Relaxed structures from a DFT study of these cases:
- trichloro(cyclopentadienyl)hafnium adsorbed on a full inhibitor layer of butanethiol (bound by BuSH + OH* → C4H9S* + H2O; 3.3 per nm²) on amorphous HfO2 with 6.7 OH per nm²
- the reaction O-H* + HfCpCl3 → O-Hf(C5H5)Cl2* + HCl (HfCpCl3 = trichloro(cyclopentadienyl)hafnium) at a full inhibitor layer of butanethiol (bound by BuSH + OH* → C4H9S* + H2O; 3.3 per nm²) on amorphous HfO2 with 6.7 OH per nm²
- the reaction [C4H9S]* + HfCpCl3 → Cl* + [C4H9S]Hf(C5H5)Cl2 (HfCpCl3 = trichloro(cyclopentadienyl)hafnium) at a full inhibitor layer of butanethiol (bound by BuSH + OH* → C4H9S* + H2O; 3.3 per nm²) on amorphous HfO2 with 6.7 OH per nm²
- the reaction O-H* + HfCpCl3 → O-HfCl3* + CpH (HfCpCl3 = trichloro(cyclopentadienyl)hafnium) at a full inhibitor layer of butanethiol (bound by BuSH + OH* → C4H9S* + H2O; 3.3 per nm²) on amorphous HfO2 with 6.7 OH per nm²
- trichloro(cyclopentadienyl)hafnium adsorbed on a full inhibitor layer of butanethiol (bound by BuSH + OH* → C4H9S* + H2O; 3.3 per nm²), less one molecule per cell, on amorphous HfO2 with 6.7 OH per nm²
- the reaction O-H* + HfCpCl3 → O-Hf(C5H5)Cl2* + HCl (HfCpCl3 = trichloro(cyclopentadienyl)hafnium) at a full inhibitor layer of butanethiol (bound by BuSH + OH* → C4H9S* + H2O; 3.3 per nm²), less one molecule per cell, on amorphous HfO2 with 6.7 OH per nm²
- the reaction [C4H9S]* + HfCpCl3 → Cl* + [C4H9S]Hf(C5H5)Cl2 (HfCpCl3 = trichloro(cyclopentadienyl)hafnium) at a full inhibitor layer of butanethiol (bound by BuSH + OH* → C4H9S* + H2O; 3.3 per nm²), less one molecule per cell, on amorphous HfO2 with 6.7 OH per nm²
- the reaction O-H* + HfCpCl3 → O-HfCl3* + CpH (HfCpCl3 = trichloro(cyclopentadienyl)hafnium) at a full inhibitor layer of butanethiol (bound by BuSH + OH* → C4H9S* + H2O; 3.3 per nm²), less one molecule per cell, on amorphous HfO2 with 6.7 OH per nm²

They can include metastable forms and reference structures, such as a clean host or a free molecule. Learned potentials proposed many of the starting structures, and made any amorphous part.

A slab (C17Cl3H43Hf29O60S3), relaxed in r2SCAN+rVV10 with the first 49 atoms held:
155
Lattice="11.0452 0 0 -0.3012 10.8186 0 0 0 30" pbc="T T F"
H 3.936 6.808 6
O 4.147 7.473 6.655
H 0.503 1.544 7.021
H 2.618 3.776 7.005
O 1.034 0.885 7.479
O 1.971 3.436 7.627
H 6.892 8.544 7.691
O 1.544 9.102 7.87
O 9.528 8.735 8.066
Hf 3.057 7.979 8.209
H 4.377 10.627 8.22
O 2.018 6.307 8.3
O 4.565 9.685 8.312
O 6.901 8.257 8.61
Hf -0.088 9.996 8.559
O 10.165 4.413 8.75
Hf 2.333 1.742 8.914
O 4.261 1.958 8.916
Hf 1.026 4.792 8.981
H 6.879 6.044 8.958
O 9.872 0.572 9.287
O 6.962 5.309 9.578
O 7.571 2.533 9.751
Hf 8.725 8.243 9.782
O 1.72 0.124 9.932
Hf 5.617 9.168 10.042
O 1.548 3.061 10.13
Hf 8.717 4.309 10.109
O 3.958 7.954 10.117
Hf 5.618 2.347 10.356
O 9.403 6.454 10.389
O 10.53 9.066 10.431
O 5.564 0.263 10.567
Hf 8.797 1.012 10.78
O 7.66 9.826 10.836
O 0.983 5.385 10.872
O 5.046 4.194 10.951
O 6.887 7.56 10.973
O 9.74 2.813 11.216
Hf 6.206 5.764 11.69
O 1.466 8.172 11.661
Hf 0.733 10.249 11.7
Hf -0.152 6.857 11.828
Hf 0.517 3.438 11.92
O 7.726 4.499 11.956
O 4.279 2.079 12.061
O 6.846 1.814 12.203
Hf 3.387 7.977 12.179
O 5.192 9.052 12.168
O 9.974 0.19 12.256
O 1.012 1.502 12.361
O 4.177 6.15 12.361
O 10.276 5.033 12.607
O 2.804 10.186 12.595
Hf 5.131 0.315 12.685
Hf 7.374 8.71 12.738
Hf 4.031 3.961 12.801
O 9.397 8.121 12.795
O 2.045 4.136 13.182
O 6.817 6.869 13.4
O 6.66 10.446 13.535
Hf 7.387 3.181 13.591
O 5.781 4.387 13.606
O 0.429 9.903 13.712
O 0.389 6.845 13.907
Hf 10.777 1.073 13.991
O -0.025 3.147 14.243
O 8.844 1.793 14.285
O 3.038 8.069 14.265
O 3.798 2.785 14.546
Hf 10.263 5.129 14.591
O 4.416 0.162 14.653
Hf 10.131 8.606 14.74
Hf 2.224 10.086 14.747
O 8.266 4.735 14.839
O 7.89 8.704 14.916
O 6.466 1.915 15.019
O 1.558 1.176 15.077
Hf 1.928 3.33 15.123
H 4.85 7.421 15.14
Hf 7.884 0.242 15.152
Hf 7.489 6.655 15.282
O 3.266 5.207 15.442
Hf 1.89 6.819 15.403
O 9.58 10.531 15.351
O 9.511 6.832 15.604
O 5.439 7.012 15.799
O 0.914 8.602 15.815
O 0.793 5.015 15.857
Hf 4.663 1.72 15.994
H 6.373 3.637 16.65
O 5.419 3.612 16.789
O 2.938 2.799 16.942
Hf 4.503 5.499 16.971
O 2.974 7.083 17.161
S 3.063 10.468 17.251
H 1.128 0.514 17.425
S 6.756 0.487 17.4
H 8.197 4.012 17.645
H 3.049 7.958 17.571
H 2.529 2.34 17.682
S 7 6.116 17.77
H 5.505 9.158 17.907
C 1.819 0.07 18.148
H 0.931 4.698 18.117
H 0.747 8.893 18.094
H 7.257 9.172 18.153
C 6.334 9.728 18.33
C 8.011 4.744 18.439
H 9.92 10.455 18.626
H 8.978 5.181 18.706
O 3.948 5.141 18.838
C 0.875 9.691 18.829
H 2.09 0.812 18.905
C 0.916 4.642 19.197
H 6.408 3.635 19.345
H 9.712 8.054 19.334
C 10.559 10.05 19.422
H 8.478 2.263 19.536
H 0.717 2.457 19.607
C 7.355 4.094 19.646
H 1.539 9.322 19.618
H 1.146 6.778 19.793
C 6.134 9.986 19.811
C 0.813 3.467 19.979
H 5.251 10.619 19.954
C 1.023 5.744 20.083
C 9.878 8.85 20.068
H 10.977 0.032 20.162
H 6.988 10.558 20.19
C 8.26 3.042 20.278
Hf 3.097 4.422 20.349
H 6.779 7.998 20.348
H 5.043 8.2 20.321
Cl 3.866 2.179 20.363
H 7.112 4.867 20.383
H 9.218 3.504 20.539
H 8.909 9.118 20.491
C 5.977 8.697 20.611
H 10.491 8.438 20.873
H 6.678 1.948 21.277
C 0.841 3.841 21.346
C 0.962 5.246 21.41
C 7.634 2.417 21.516
H 8.283 1.654 21.951
C 5.99 8.966 22.109
H 0.8 3.166 22.189
Cl 4.217 5.49 22.163
H 7.446 3.173 22.282
H 1.029 5.839 22.309
H 3.146 7.492 22.276
Cl 2.351 8.519 22.295
H 6.948 9.395 22.415
H 5.206 9.674 22.386
H 5.836 8.051 22.683

A slab (C8ClH29Hf28O60S2), relaxed in r2SCAN+rVV10 with the first 49 atoms held:
128
Lattice="11.0452 0 0 -0.3012 10.8186 0 0 0 30" pbc="T T F"
H 3.936 6.808 6
O 4.147 7.473 6.655
H 0.503 1.544 7.021
H 2.618 3.776 7.005
O 1.034 0.885 7.479
O 1.971 3.436 7.627
H 6.892 8.544 7.691
O 1.544 9.102 7.87
O 9.528 8.735 8.066
Hf 3.057 7.979 8.209
H 4.377 10.627 8.22
O 2.018 6.307 8.3
O 4.565 9.685 8.312
O 6.901 8.257 8.61
Hf -0.088 9.996 8.559
O 10.165 4.413 8.75
Hf 2.333 1.742 8.914
O 4.261 1.958 8.916
Hf 1.026 4.792 8.981
H 6.879 6.044 8.958
O 9.872 0.572 9.287
O 6.962 5.309 9.578
O 7.571 2.533 9.751
Hf 8.725 8.243 9.782
O 1.72 0.124 9.932
Hf 5.617 9.168 10.042
O 1.548 3.061 10.13
Hf 8.717 4.309 10.109
O 3.958 7.954 10.117
Hf 5.618 2.347 10.356
O 9.403 6.454 10.389
O 10.53 9.066 10.431
O 5.564 0.263 10.567
Hf 8.797 1.012 10.78
O 7.66 9.826 10.836
O 0.983 5.385 10.872
O 5.046 4.194 10.951
O 6.887 7.56 10.973
O 9.74 2.813 11.216
Hf 6.206 5.764 11.69
O 1.466 8.172 11.661
Hf 0.733 10.249 11.7
Hf -0.152 6.857 11.828
Hf 0.517 3.438 11.92
O 7.726 4.499 11.956
O 4.279 2.079 12.061
O 6.846 1.814 12.203
Hf 3.387 7.977 12.179
O 5.192 9.052 12.168
O 9.979 0.191 12.256
O 1.015 1.5 12.361
O 4.196 6.157 12.375
O 10.275 5.041 12.605
O 2.81 10.193 12.593
Hf 5.135 0.313 12.686
Hf 7.378 8.698 12.742
Hf 4.043 3.963 12.807
O 9.401 8.13 12.806
O 2.05 4.106 13.151
O 6.84 6.85 13.413
O 6.68 10.438 13.517
Hf 7.408 3.175 13.579
O 5.794 4.366 13.608
O 0.443 9.917 13.724
O 0.384 6.85 13.912
Hf 10.786 1.078 13.993
O -0.034 3.158 14.21
O 8.854 1.786 14.293
O 3.008 8.087 14.261
O 3.812 2.78 14.561
Hf 10.257 5.136 14.592
O 4.436 0.139 14.659
O 8.266 4.735 14.825
Hf 10.134 8.606 14.75
Hf 2.235 10.088 14.762
H 4.876 6.868 14.942
O 7.869 8.687 14.939
O 6.477 1.865 14.969
Hf 7.889 0.222 15.145
O 1.564 1.226 15.093
Hf 1.915 3.366 15.08
O 3.236 5.236 15.241
Hf 7.481 6.624 15.306
O 9.583 10.522 15.346
Hf 1.875 6.823 15.401
O 9.512 6.834 15.61
O 5.408 6.675 15.732
O 0.788 5.004 15.844
O 0.919 8.618 15.832
Hf 4.722 1.725 15.966
O 5.594 3.517 16.833
H 6.553 3.603 16.833
O 3.103 3.184 16.941
Hf 4.387 5.222 16.912
O 2.911 6.819 17.197
S 3.042 10.637 17.258
S 6.771 0.418 17.408
H 1.194 0.861 17.444
H 5.501 9.032 17.526
Cl 7.123 5.959 17.744
H 2.769 3.045 17.833
H 2.808 7.289 18.028
H 0.721 9.197 18.038
H 7.168 9.055 18.125
C 1.839 0.349 18.162
C 6.21 9.578 18.152
H 9.894 10.787 18.424
C 0.807 9.988 18.787
H 2.147 1.062 18.933
O 4.071 5.168 18.87
H 9.589 8.386 19.084
C 10.454 10.368 19.268
H 4.736 4.82 19.468
H 4.748 7.755 19.523
H 1.397 9.586 19.62
C 5.693 9.688 19.575
H 4.769 10.276 19.569
C 9.7 9.172 19.836
H 10.819 0.343 20.021
H 6.354 7.737 20.202
C 5.424 8.315 20.179
H 8.702 9.453 20.177
H 6.415 10.239 20.188
H 10.232 8.737 20.686
C 4.826 8.402 21.576
H 3.889 8.964 21.565
H 4.615 7.411 21.98
H 5.505 8.908 22.266
